Computed values

gas-phase dissociative ionization e⁻ + NEt3 → CH3CHN(CH2CH3)2⁺ + H + 2 e⁻, parent molecule: triethylamine
functional: r2SCAN-D4//ωB97X-D3(BJ)
thermochemical onset at 0 K: 8.58 eV

Al(C2H5)(EtCp) adsorbed on Al/Ir-terminated IrAl(110)
functional: rev-vdW-DF2
net QTAIM charge on the adsorbate: 0.33 e
adsorption-induced work function change at a coverage of one adsorbate per 1.79 nm²: -0.63 eV
highest harmonic vibrational frequency of the adsorbate: 3066 cm⁻¹

Cu_2 cluster on α-cristobalite SiO2(101) (4.9 Si-H/nm²), unreacted with the surface
functional: HSE06+D3(BJ)//r2SCAN+rVV10
remark: the same calculation in r2SCAN+rVV10 missed its lab check
energy of the heaped or upright form less the flat-lying form: -0.09 eV

aqueous cleavage of the Si-O bond of Si(CH2Cl)(OH)2-OSiH3 (a cluster model of a low-k film or a silane's monolayer) by F⁻, associative pathway, 3 additional explicit waters, etchant concentration 1 mol/L
functional: ωB97M-V/SMD//B3LYP-D4
remark: this method missed its lab check; the change with temperature is unreliable
free energy of activation ΔG_act (80 °C, max. rise from reactants or any prior minimum): 74.3 kJ mol⁻¹
decadic logarithm of the Eyring–Polanyi rate per bond in s⁻¹ at 80 °C with etchant at 1 mol dm⁻³: 1.9

aqueous [Si(C3H2O4)2(OH)(H2O)]⁻, octahedral, singlet, ligand bound by 4 carboxyl O; ligand, in any protonation state: malonate
functional: ωB97M-V/SMD//B3LYP-D4 with 12 explicit outer waters
sum of IAO charges on the outer-shell water molecules: -0.14 e

bare a-InGaZnO4 surface, C atom (bonded to H and 2 C; one of 3 alike) of intact adsorbed pyridine, 0.86 nm⁻² coverage
functional: PBEsol ΔSCF on r2SCAN+rVV10 geometries
remark: its lab check passed, but had no case like this; one small patch, and a learned potential made the glass
C 1s XPS binding energy referred to the vacuum level of the surface before adsorption and calibrated to a single measured peak: 291.45 eV

otherwise H-covered Si(111), band of the antisymmetric Ge-H stretch of GeH3 bonded to Si (2 modes per cell) at the reacting site after the step GeH4(g) → GeH3* + H* (at two neighbouring top atoms (bare Si and bare Si)), 1.2 nm² cell
functional: rev-vdW-DF2
remark: the product may have lower forms
mean length of the bonds involved in the stretch: 1.542 Å

a-InGaZnO (In:Ga:Zn = 1:2:1), O atom (bonded to 2 In and 2 Ga at 1.86 to 2.41 Å), melt-quench model no. 2, without defects
functional: DFT-r2SCAN
remark: such values missed their lab check; a learned potential made the glass
NQCC C_Q for ¹⁷O: -1.56 MHz
ηQ: 0.67

BuNH2 adsorbed on hydroxylated anatase TiO2(001), with 4.7 terminal OH per nm², 0.78 intact molecules per nm²
functional: HSE06-D3//r2SCAN+rVV10
remark: not checked against measurements; the real surface's reconstruction is left out; at best metastable, as a reacted form is lower in r2SCAN+rVV10
Ead (negative values indicate attraction to the surface): -1.29 eV

aluminium nitride [No. 186], zinc on an aluminum site at an I1-type (0001) stacking fault, in the q = -1 charge state
functional: PBEsol on r2SCAN geometries
remark: not checked against measurements
dopant segregation energy at the site closest to the fault plane, taken from the side of the polar fault with the lower dopant energy, negative values meaning segregation is favored: 0.175 eV
minimum segregation energy over sites near the planar fault, for the side of the polar fault on which the defect has the lower energy, negative if bound to the fault: -0.025 eV

a-InGaZnO (In:Ga:Zn = 4:2:3), O atom (bonded to 3 In and 1 Zn at 1.94 to 2.28 Å), melt-quench model no. 4, without defects
functional: LAK on r2SCAN geometries
remark: such values missed their lab check; a learned potential made the glass
NQCC C_Q for ¹⁷O: 1.67 MHz

Si4O5N2 on (001) silicon, Si atom (bonded to 1 O at 1.64 Å and 3 Si at 2.30 to 2.38 Å; 3.7 Å from the defect's centre; 2.4 Å into the Si from the interface) at an N vacancy (charge +1; 1.0 Å into the amorphous Si4O5N2 from the interface) in a stack
functional: HSE06 ΔSCF
remark: atoms' shifts narrowly missed their lab check; one small model of the interface; atoms move off their sites; the frozen core made Si's shifts 12% too large in test molecules
ΔEB(Si 2p) referenced to the mean EB inside the Si without the defect: 1.08 eV